{"formula": "MoAl5", "sg": "#167", "xc": "DFT (PBE)", "shear modulus [GPa]": 88, "Young's modulus [GPa]": 212}
{"formula": "Cs2MnPdF6", "sg": "Fm-3m", "xc": "DFT (r2SCAN)", "shear modulus [GPa]": 33, "Young's modulus [GPa]": 85}
{"formula": "Ti2InB", "sg": "#194", "xc": "DFT (r2SCAN)", "shear modulus [GPa]": 74, "Young's modulus [GPa]": 181}
{"formula": "Hf2NiCu", "sg": "P21/m", "case": "no spin", "xc": "DFT (PBE)", "shear modulus [GPa]": 44, "Young's modulus [GPa]": 120}
{"formula": "BaZr2N3I", "sg": "P4/nmm", "xc": "r2SCAN+rVV10", "shear modulus [GPa]": 43, "Young's modulus [GPa]": 103}
{"formula": "Gd2Pt2Zn", "sg": "Cmmm", "xc": "DFT (r2SCAN)", "shear modulus [GPa]": 25, "Young's modulus [GPa]": 68}
{"formula": "ordered Hg0.5Cd0.5S2C2N2", "sg": "#82", "xc": "DFT (r2SCAN)", "shear modulus [GPa]": 5, "Young's modulus [GPa]": 12}
{"formula": "Fe2Be2Si", "sg": "#139", "case": "no spin", "xc": "DFT (r2SCAN)", "shear modulus [GPa]": 121, "Young's modulus [GPa]": 306}